| Crystal | Case | Theory | Remark | Energy of the saddle point relative to the starting site, without zero-point energy [eV] |
|---|---|---|---|---|
| H in-diffusion at C49-TiSi2(021) with Si termination | axes a < c < b, the most weakly bound atom of an adsorbed layer of 9.8 H atoms/nm² (8 per cell), with the others left on the surface, from its most stable site up to 2.37 Å deep to that 2.37 to 4.73 Å deep | rev-vdW-DF2 | not checked against measurements; the real surface would probably be partly covered by its own adatoms; metastable, as a structure with another adatom moved lies lower; a lower minimum on the outer side makes the barrier from there higher; the saddle leads to a state with another adatom moved; not the effective barrier, as the route passes a lower minimum that would trap the atom | 0.18 |